Computed values

According to MACE-MPA-0 (machine-learned potential), hexagonal Ti4GaN2S (space group P-6m2, hexagonal) (remark: without LO-TO splitting) has a highest zone-center phonon of 466 cm-1.
According to r²SCAN+D3(BJ), vulcanite CuTe (space group Pmmn) (remark: without LO-TO splitting) has a highest zone-center phonon of 211 cm-1.
According to PET-MAD-S 1.6 (machine-learned potential), trigonal FrK2F3 (space group P-3m1, trigonal) (-1.2% uniaxial strain along [0001]) (remark: without LO-TO splitting) has a highest zone-center phonon of 248 cm-1.
According to PET-OMat-S (machine-learned potential), HfPd6In (space group P4/mmm) (remark: without LO-TO splitting) has a highest zone-center phonon of 188 cm-1.